Mn2Pt9In (P4/mmm, tetragonal); r2SCAN meta-GGA; saturation magnetization 0.58 T; spin polarization P at the Fermi energy 18 %
Ti3MoIr2 (Cmmm); r2SCAN meta-GGA; elastic constant C44 95.1 GPa; elastic constant C55 98.1 GPa; elastic constant C66 148 GPa
Na2HoMoO4(PO4) (Ibca, orthorhombic); r2SCAN meta-GGA; electron DOS mass m_de 5.2 m_0; CB effective density of states at room temperature 3e+20 cm⁻³; E_CB2 − E_CB1 0.00 eV; hole eff. mass 13 m_0; hole DOS mass m_dh 13 m_0; effective DOS N_v (T = 300 K) 1.1e+21 cm⁻³
Zr2MnPt (P4/mmm); r2SCAN meta-GGA; Zr 4d PDOS per atom integrated over occupied states 3.1; occupied Zr 4d band centre relative to E_F -2.34 eV; Mn 3d PDOS per atom integrated over occupied states 5.6; occupied Mn 3d band centre relative to E_F -2.55 eV; Pt 5d PDOS per atom integrated over occupied states 8.9; occupied Pt 5d band centre relative to E_F -4.07 eV